Simulation summary

- zirconium ruthenium arsenide (ZrRuAs) (space group P$\bar{6}$2m, No. 189): DFT (PBEsol) volume 16.1 Å³ per atom